According to PBEsol+D3, K2PbBr6 (space group I4/m) (remark: doubtful) has a directionally averaged hole effective mass (harmonic mean) of 1.150 m0.

At the GGA-PBEsol level, orthorhombic Sr₂MnF₆ (space group Cmce) shows a formation enthalpy of -3.32 eV/atom.

At the PET-OMAD-S (machine-learned potential) level, cubic LiVOsSn (space group F4̄3m) shows a mean atomic volume of 14.6 Å^3/atom.

According to rVV10, orthorhombic ErSeI (space group Pmmn) ((001)-plane biaxial strain: +0.5%) (remark: not the ground state) has a unit-cell edge length a of 4.244 Å, a unit-cell edge length b of 5.699 Å, a c of 8.595 Å, a density of 5.961 g cm⁻³, an average nearest-neighbor distance of 2.926 Å and a shortest center-to-vertex distance in the I coordination polyhedron of 3.053 Å.

According to HSE, CaSrO4 (space group C2/m) (at 12 GPa) has a unit-cell edge length a of 6.345 Å, a unit-cell edge length b of 4.719 Å, a c of 4.718 Å, a density of 4.507 g cm⁻³, an average nearest-neighbor distance of 1.788 Å and a ⟨d⟩ from the Ca site to its 10 NNs of 2.463 Å.

According to r²SCAN, hexagonal LiICl₂ (space group P6₃/mmc) has an onset energy of strong light absorption (abs. coeff. 10/μm) of 3.533 eV, a reflectivity at 589 nm of 14.31 %, an optical constant n at 589 nm of 2.216, an extinction coefficient κ (λ = 589 nm) of 0.033, an optical constant n at 193 nm of 1.531 and an extinction coefficient κ (λ = 193 nm) of 0.440.

According to r²SCAN, monoclinic Na₃Mn₂BiO₆ (space group C2/m) (under an applied pressure of 10 GPa) has a highest spin moment of any atom of 3.623 μB.

At the PET-OMAD-S (machine-learned potential) level, tetragonal PtPdZnGa (space group P4mm) (at the lattice parameters of PtPdAgGa) shows an elastic constant C44 of 42.65 GPa, a ν (Hill average) of 0.367, a polycrystalline P-wave velocity of 3.743 km s⁻¹, a polycrystalline shear wave velocity of 1.717 km s⁻¹ and a θD from the mean sound velocity of 233.9 K.